{"compound": "one H2 molecule on free-standing monolayer h-BN with a ten-atom hole (two fused rings) whose 8 rim atoms each carry one H", "system": "the relaxed defect's two sides differ, and one is called the upper, in its physisorption well on the upper side", "method": "HSE06-D3(BJ) on r2SCAN+rVV10 geometries", "theoretical Eg at Γ (94-atom periodic sheet) [eV]": 5.60}